Computed values

When a 2D slab of GeS is calculated with DFT-PBE, the electron affinity is 3.34 eV. When a 2D slab of ordered Zr₀.₅Ti₀.₅Se₂ (+2% biaxial strain in its plane) is calculated with HSEsol, the electron affinity is 5.28 eV. We ran DFT (LDA) on a 2D slab of ordered Hf₀.₂₅Ti₀.₇₅Se₁.₅S₀.₅ (on the lattice of HfSn3Se6S2) and found that its electron affinity is 5.73 eV. We ran DFT-PBEsol on a 2D slab of ordered As₂S₁.₅Te₁.₅ and found that its electron affinity is 4.75 eV. We ran DFT-PBE on a 2D slab of HfSnS₄ and found that its electron affinity is 6.25 eV. We ran DFT-PBEsol on a 2D slab of Bi₂AlSbTe₆ (remark: doubtful) and found that its electron affinity is 4.21 eV. We ran PBE+D3(BJ) on a 2D slab of InS and found that its electron affinity is 4.73 eV. When a 2D slab of CrMoO₆ is calculated with DFT-PBEsol (remark: doubtful), the electron affinity is 7.43 eV. We ran DFT (LDA) on a 2D slab of Sb₂Te₃ (+1% uniaxial strain in its plane, at right angles to a shortest lattice vector) and found that its electron affinity is 4.29 eV. When a sheet of Ga2BiSbSe3Te3 is calculated with DFT-r2SCAN (remark: doubtful), the electron affinity is 4.64 eV. We ran WC on a 2D slab of ordered MoSe₀.₅Te₁.₅ (-0.5% uniaxial strain along a shortest lattice vector) (remark: doubtful) and found that its electron affinity is 3.95 eV. When a sheet of Bi2SSeTe (-0.75% biaxial strain in its plane) is calculated with DFT-PBEsol (remark: doubtful), the electron affinity is 4.59 eV. When a 2D slab of ordered W₀.₅Mo₀.₅S₂ (-1.5% biaxial strain in its plane) is calculated with DFT-PBE, the electron affinity is 3.95 eV. When a 2D slab of CaH₂O₂ (on the lattice of CdH2O2) is calculated with LDA+U, the electron affinity is 1.35 eV. We ran DFT-PBE on a 2D slab of WMo₂S₆ and found that its electron affinity is 4.13 eV. We ran PBE+U on a 2D slab of CoI₂ (remark: doubtful) and found that its electron affinity is 4.39 eV.